Computed values

- w-Zn$_{0.67}$Mg$_{0.33}$O with Li at 8.33% of the metal sites and charge-balancing vacancies at 4.17% of the O sites, relaxed lattice parameters and positions (zero stress), one Zn$_{28}$Mg$_{16}$Li$_{4}$O$_{46}$ SQS, no configurational averaging: r2SCAN (remark: not checked against measurements) cell length a 3.260 angstrom, c lattice parameter 5.160 angstrom